First-principles data

Within harmonic transition-state theory on rev-vdW-DF2, the reaction CH3CHCH3* → CH3CHCH2* + H* on Al-terminated γ-TiAl(110) (remark: this method missed its lab check on barriers) is found to have a log10(k1/s⁻¹), forward step, T = 200 °C of 3.9, a log10(k1/s⁻¹), forward step, T = 300 °C of 5.5, a log10(k1/s⁻¹), forward step, T = 400 °C of 6.6 and a log10 of the reverse rate coefficient in s⁻¹ per surface site at 300 °C, for unit coverages of the reacting species of 3.8. Within harmonic transition-state theory on optB88-vdW//rev-vdW-DF2, the reaction SiClF* → SiF* + Cl* on Si-terminated NbSi2(10-12) (remark: the same calculation in rev-vdW-DF2 missed its lab check on barriers) is found to have a log10(k1/s⁻¹), forward step, T = 200 °C of 9.2, a log10(k1/s⁻¹), forward step, T = 300 °C of 9.7, a log10(k1/s⁻¹), forward step, T = 400 °C of 10.1 and a log10 of the reverse rate coefficient in s⁻¹ per surface site at 300 °C, for unit coverages of the reacting species of 4.7. the reaction MoHO2I* + H* → MoO2I* + H2* on the Mo(110) surface was studied in harmonic transition-state theory on rev-vdW-DF2 (remark: this method missed its lab check on barriers; only an estimate, as no saddle converged), where its base-10 logarithm of the per-site forward rate constant in s⁻¹ at 200 °C and unit coverages equals 1.0, its base-10 logarithm of the per-site forward rate constant in s⁻¹ at 300 °C and unit coverages equals 3.5 and its base-10 logarithm of the per-site forward rate constant in s⁻¹ at 400 °C and unit coverages equals 5.2. Within harmonic transition-state theory on RPBE//rev-vdW-DF2, the reaction IrCp(CO)* → Ir(CO)* + (Cp)* on Ir(211) (remark: no saddle, as the path falls straight to the products) is found to have a log10(k1/s⁻¹), forward step, T = 200 °C of 9.7, a log10(k1/s⁻¹), forward step, T = 300 °C of 10.3, a log10(k1/s⁻¹), forward step, T = 400 °C of 10.7 and a log10 of the reverse rate coefficient in s⁻¹ per surface site at 300 °C, for unit coverages of the reacting species of 4.5. Within harmonic transition-state theory on r2SCAN+rVV10//rev-vdW-DF2, SiBrCl* dissociation into SiBr* and Cl* on the Si-terminated C49-TiSi2(021) surface (a < c < b) (remark: the same calculation in rev-vdW-DF2 missed its lab check on barriers) is found to have a log10(k1/s⁻¹), forward step, T = 200 °C of 6.1, a log10(k1/s⁻¹), forward step, T = 300 °C of 7.1, a log10(k1/s⁻¹), forward step, T = 400 °C of 7.9 and a log10 of the reverse rate coefficient in s⁻¹ per surface site at 300 °C, for unit coverages of the reacting species of 0.7. release of N,N'-dimethylacetamidinate from adsorbed Al(Me-amd)I2 as Me-amd*, leaving AlI2*, on Al/Ni-terminated NiAl(110) (Me-amd: N,N'-dimethylacetamidinate) was studied in harmonic transition-state theory on r2SCAN+rVV10//rev-vdW-DF2 (remark: the same calculation in rev-vdW-DF2 missed its lab check on barriers), where its log10(k1/s⁻¹), forward step, T = 200 °C equals 8.9, its log10(k1/s⁻¹), forward step, T = 300 °C equals 9.5, its log10(k1/s⁻¹), forward step, T = 400 °C equals 10.0, its log10 of the reverse rate coefficient in s⁻¹ per surface site at 300 °C, for unit coverages of the reacting species equals 11.2 and its log10 of the reaction probability per incident gas molecule at 300 °C equals 0.0. CHCHC(CHC)CHC* → CCHC(CHC)CHC* + H* on Co(0001) was studied in harmonic transition-state theory on optB88-vdW//rev-vdW-DF2 (remark: the same calculation in rev-vdW-DF2 missed its lab check on barriers), where its log10(k1/s⁻¹), forward step, T = 200 °C equals 8.2, its log10(k1/s⁻¹), forward step, T = 300 °C equals 9.1, its log10(k1/s⁻¹), forward step, T = 400 °C equals 9.7 and its log10 of the reverse rate coefficient in s⁻¹ per surface site at 300 °C, for unit coverages of the reacting species equals 8.8. CH3CNHC* → CH3CNC* + H* on Ru(10-15) was studied in harmonic transition-state theory on RPBE//rev-vdW-DF2, where its log10(k1/s⁻¹), forward step, T = 200 °C equals 1.2, its log10(k1/s⁻¹), forward step, T = 300 °C equals 3.3, its log10(k1/s⁻¹), forward step, T = 400 °C equals 4.7 and its log10 of the reverse rate coefficient in s⁻¹ per surface site at 300 °C, for unit coverages of the reacting species equals 0.8. Within harmonic transition-state theory on optB88-vdW//rev-vdW-DF2, hfac* + N2H4* → Hhfac* + NH2NH* on Cu(111) (Hhfac: hexafluoroacetylacetone (enol), hfac: hexafluoroacetylacetonate) (remark: the same calculation in rev-vdW-DF2 missed its lab check on barriers; a lower minimum lies just before the saddle) is found to have a base-10 logarithm of the per-site forward rate constant in s⁻¹ at 200 °C and unit coverages of 7.9, a base-10 logarithm of the per-site forward rate constant in s⁻¹ at 300 °C and unit coverages of 8.5 and a base-10 logarithm of the per-site forward rate constant in s⁻¹ at 400 °C and unit coverages of 8.9. CHNH2* dissociation into NH2* and CH* on W(110) was studied in harmonic transition-state theory on r2SCAN+rVV10//rev-vdW-DF2 (remark: the same calculation in rev-vdW-DF2 missed its lab check on barriers), where its log10(k1/s⁻¹), forward step, T = 200 °C equals 8.7, its log10(k1/s⁻¹), forward step, T = 300 °C equals 9.5, its log10(k1/s⁻¹), forward step, T = 400 °C equals 10.1 and its log10 of the reverse rate coefficient in s⁻¹ per surface site at 300 °C, for unit coverages of the reacting species equals -6.1. the reaction Ti(CH3)2Cp2* → Ti(CH2)(CH3)Cp2* + H* on Si-terminated TiSi(210) (axes b < c < a) was studied in harmonic transition-state theory on RPBE//rev-vdW-DF2 (remark: the barrier may be too low, as DFT didn't follow the whole path; the reactant is unbound in this method, so this means little), where its log10(k1/s⁻¹), forward step, T = 200 °C equals 0.4, its log10(k1/s⁻¹), forward step, T = 300 °C equals 2.5 and its log10(k1/s⁻¹), forward step, T = 400 °C equals 4.0. the reaction HCl* + O* → OH* + Cl* on Si-terminated MnP-type RhSi(011) (axes b < a < c) was studied in harmonic transition-state theory on rev-vdW-DF2 (remark: this method missed its lab check on barriers), where its base-10 logarithm of the per-site forward rate constant in s⁻¹ at 200 °C and unit coverages equals 12.3, its base-10 logarithm of the per-site forward rate constant in s⁻¹ at 300 °C and unit coverages equals 12.4, its base-10 logarithm of the per-site forward rate constant in s⁻¹ at 400 °C and unit coverages equals 12.5 and its log10 of the reverse rate coefficient in s⁻¹ per surface site at 300 °C, for unit coverages of the reacting species equals -6.8.